Calculated properties

Calculations on the reaction Ir(CH2CHCH)(CO)3* → Ir(CO)3* + CH2CHCH* on Ir(100) with RPBE//rev-vdW-DF2 yield an activation barrier from the adsorbed reactant of 0.12 eV.
With HSE06, we obtain for N on O's site next to Y on Zr's site in monoclinic ZrO2 (P21/c) (in its lowest form at each charge) (remark: not checked against measurements) a relaxation volume (charge +4, Fermi level at the valence band top) of 17.7 Å³, a relaxation volume (charge +4, Fermi level at the conduction band bottom) of 15.4 Å³, a slope of the formation energy with tensile biaxial strain in the (001) plane (charge +4, Fermi level at the valence band top) of -114 meV/% and a slope of the formation energy with tensile strain under uniaxial stress along [100] (charge +4, Fermi level at the valence band top) of -37 meV/%.
With a collision-limit estimate on PBE0-D3(BJ), we obtain for the gas-phase reaction TiCpF3 → TiCpF2 + F (remark: not checked against measurements) a log10 of an upper bound on the high-pressure rate constant in s⁻¹ (200 °C) of -38.0, a log10 of an upper bound on the high-pressure rate constant in s⁻¹ (300 °C) of -28.3 and a log10 of an upper bound on the high-pressure rate constant in s⁻¹ (400 °C) of -21.5.
Calculations on the complex of a regular Si–Si bond and added Cl close to the Si(001)–SiO2 interface (structural model 3) (z = 1.6 Å into Si, with z = 0 at interface 1) with r²SCAN (remark: one site in one model; the passivant doesn't stay bonded at the defect; the defect moves or rebonds away from this site; its depth differs with its charge; not checked against measurements) yield a passivation reaction energy (negative if exothermic) exchanging atoms with Cl2 molecules (Fermi level at mid-gap of Si) of -0.40 eV and a passivation reaction energy (negative if exothermic) from HCl, releasing 1/2 H2 (Fermi level at mid-gap of Si) of 0.56 eV.
With PBEsol on r2SCAN+rVV10 geometries, we obtain for perovskite CaTiO3 with 1 Sr for Ca and 1 Zr for Ti in 8 formula units (one quasi-random cell, stress-free, space group P1, pseudocubic axes a ≤ b ≤ c) (remark: not checked against measurements) a mean Born effective charge of O along a of -3.05 e, a mean Born effective charge of O along b of -3.02 e and a mean Born effective charge of O along c of -3.01 e.
With r2SCAN on HSE06 geometries, we obtain for the germanium–vacancy pair (GeC–VC) in diamond (C) (charge +1, spin 1/2, about C2h symmetry, nucleus: Ge with 6 C at 2.02 to 2.04 Å, part of the defect, 2.02 Å from the atom with the most spin) (remark: the sign means little, as η is near 1) a quadrupole coupling eQVzz/h of ⁷³Ge of 16.0 MHz.
With r²SCAN, we obtain for O on P's site next to O on P's site in zinc-blende InP (F-43m) (charge 0, C2v symmetry, local vibrational mode: the highest of 5, shared by the defect's O and O) an isotope shift of the harmonic wavenumber (¹⁸O in place of ¹⁶O at both of the defect's O) of -20.9 cm-1.
Calculations on interstitial tantalum (Ta_i) in α-Al2O3 (R-3c, No. 167) (charge +1, spin 1, about S6 symmetry, nucleus: Al with 6 O at 1.83 to 1.98 Å, 3.69 Å from the atom with the most spin, mean of 6 alike) with HSE06 (remark: the isotropic part lacks core polarization) yield an isotropic ²⁷Al hyperfine coupling a of 6.92 MHz and an axial ²⁷Al hyperfine coupling b (A∥ = a + 2b) of 0.61 MHz.
With r2SCAN with HSE06 band edges, we obtain for a substitutional lithium impurity at the hafnium site (LiHf) in ordered Hf0.5Zr0.5O2 (P-1, No. 2) (ordered alloy, elemental reference states for all atomic chemical potentials) (remark: not checked against measurements) a formation energy with Fermi level in mid gap of 7.42 eV and a most stable charge with Fermi level in mid gap of -3 e.
With r²SCAN, we obtain for an O atom (bonded to 3 Ga at 1.84 to 2.01 Å) in Ga2O3 with an amorphous structure (sample 7, generated by quenching, no defect introduced) (remark: such values missed their lab check; a learned potential made the glass) a quadrupole coupling C_Q of ¹⁷O of 6.67 MHz and a field-gradient asymmetry η of 0.70.
Calculations on a C atom (in C5H4F3O2, which has no bond to the surface; bonded to O and 2 C; one of 2 alike) of reacted trifluoroacetylacetone (enol) (split into C5H4F3O2 (with no bond to the surface) and H (on N)) on (0001) surface of β-Si3N4 with NH2 and NH coverages of 6.0 and 6.0 nm⁻² (0.67 nm⁻² coverage) with PBEsol ΔSCF on r2SCAN+rVV10 geometries (remark: not checked against measurements; other products may be lower) yield a core-level C 1s binding-energy shift (relative to C bonded to O and 2 C in gaseous Htfac, C-O 1.24 Å, C-C 1.41 to 1.54 Å) of -2.81 eV.
With r²SCAN, we obtain for interstitial fluorine (F_i) in MoSi2 (I4/mmm, No. 139) (lowest-energy site, F coordinated by 1 Si and 1 Mo) a shortest F-Si distance of 1.57 Å, a shortest F-Mo distance of 1.98 Å and a distance of F from the nearest ideal Si site of 0.93 Å.